Computed values

* amorphous HfO2 bearing 6.7 OH per nm², with adsorbed TiCl4, molecular adsorbate, areal density 0.84 nm⁻²: r²SCAN+rVV10 (remark: one small patch, and a learned potential made the glass; a bond of the surface opens) slab deformation energy 4.53 eV, adsorbate deformation energy 2.82 eV, adsorbate-surface interaction energy relative to the deformed fragments -9.61 eV, dispersion component of the adsorption energy from the nonlocal correlation functional -0.53 eV, zero-point energy change upon adsorption (ΔZPE) 0.03 eV, highest normal-mode wavenumber of the adsorbate in the harmonic approximation 861 cm⁻¹
* W(CO)6 adsorbed on the hydroxylated α-Al2O3 (0001) surface (15.3 bridging OH nm⁻²), molecular adsorbate, areal density 0.73 nm⁻²: r²SCAN+rVV10 slab deformation energy 0.01 eV, adsorbate deformation energy 0.01 eV, adsorbate-surface interaction energy relative to the deformed fragments -0.48 eV, dispersion component of the adsorption energy from the nonlocal correlation functional -0.31 eV
* SiH4 adsorbed on GaN(0001), with three F for every four top Ga atoms, coverage 0.95 per nm², intact: r²SCAN+rVV10 (remark: the slab has an unscreened polarization field; at best metastable, as a reacted form is lower in r2SCAN+rVV10; a bond of the surface opens) slab deformation energy 0.29 eV, adsorbate deformation energy 0.11 eV, adsorbate-surface interaction energy relative to the deformed fragments -1.17 eV, dispersion component of the adsorption energy from the nonlocal correlation functional -0.19 eV, zero-point energy change upon adsorption (ΔZPE) 0.07 eV, highest normal-mode wavenumber of the adsorbate in the harmonic approximation 2308 cm⁻¹
* AlMe2(OiPr) adsorbed on 4H-SiC(0001), with one OH on each top Si atom, coverage 1.02 per nm², intact: r²SCAN+rVV10 (remark: an idealized termination) slab deformation energy 1.01 eV, adsorbate deformation energy 0.84 eV, adsorbate-surface interaction energy relative to the deformed fragments -3.31 eV, dispersion component of the adsorption energy from the nonlocal correlation functional -0.53 eV